First-principles data

With GGA-PBEsol, we obtain for GaMg2N4P [Pmn21] an arithmetic mean of the Voigt and Reuss shear moduli of 82.48 GPa, a polycrystalline Young's modulus (Hill) of 211.9 GPa and a Poisson's ratio ν_H in the Hill approximation of 0.284.

Calculations on a substitutional Ga impurity at the Zn site (Ga(Zn)) (site 2 of 4) in ordered Cd0.125Hg0.375Zn0.5S [P3m1] (substituted fraction x = 1/12) with GGA-PBEsol yield a ΔE_sub of 1.08 eV.

With HSE, we obtain for neutral P on the As site (P(As)) (site 1 of 2) in ordered InP0.125As0.75Sb0.125 [Fmm2] (relative to the pure elements, supercell of 32 atoms) (remark: doubtful: it includes the strain energy of another functional's geometry) a formation enthalpy of 0.11 eV.

Calculations on a substitutional Pt impurity at the Al site (Pt(Al)) in chalcopyrite copper aluminium disulphide (substituted fraction x = 1/8) with HSE yield a calculated largest energy gap near the Fermi level of 1.950 eV, a calculated occupied-unoccupied gap of 0.000 eV and a max. atomic spin moment m_s of 0.401 μ_B. Experiment gives undoped CuAlS2 (chalcopyrite, I-42d) a band gap of 3.5 eV (298 K).

Calculations on a substitutional Y impurity at the Sr site (Y(Sr)) in NPtSbSr2 [P4/mmm] (substituted fraction x = 1/12) with r2SCAN+SOC yield a ΔE_sub of -0.08 eV.

Calculations on a substitutional Co impurity at the As site (Co(As)) (3-fold site) in diarsenic triselenide (As2Se3) [C2/m] (substituted fraction x = 1/12) with r2SCAN+rVV10 yield a ΔE_sub of 0.53 eV.

With r²SCAN, we obtain for a neutral C vacancy (site 2 of 3) in HfZrCN [P3m1] (36-atom cell, from the pure elements) a formation enthalpy of 2.16 eV.

Calculations on a film, in (110) orientation, of MgIr4 intermetallic (thickness ≈ 13 Å, indexed as {210} in the underlying cubic cell, Cu substituted for the outermost Ir) with GGA-PBEsol yield a mean NN distance of 2.620 Å, a separation of the outermost nuclei along the surface normal of 11.75 Å and a shortest interatomic distance between a substituted site and the remainder of the film of 2.570 Å.

Calculations on a substitutional Hg impurity at the Cd site (Hg(Cd)) (site 2 of 2) in ordered Mg0.375Cd0.375Zn0.25Se [P-4] (substituted fraction x = 1/6) with HISS yield a calculated largest energy gap near the Fermi level of 2.709 eV and a calculated occupied-unoccupied gap of 2.709 eV.

With GGA-PBEsol, we obtain for a substitutional Hg impurity at the Zn site (Hg(Zn)) in Ag2ZnF5 (silver zinc fluoride) [Cc] (substituted fraction x = 1/4) an average of the 6 shortest interatomic distances from the doping site of 2.332 Å and a change in average atomic volume of 4.380 %.

With DFT-LDA, we obtain for Na2HgSnSe4 (sodium mercury tin selenide) [I-4] a calculated minimum vertical band gap of 0.954 eV.

Calculations on N substituting for S (next to 1 Ca and 5 Sr) in Sr3CaS4 [Cmmm] (1 in 16) with GGA-PBEsol (remark: doubtful: two programs disagree under PBEsol) yield a max. atomic spin moment m_s of 0.818 μ_B.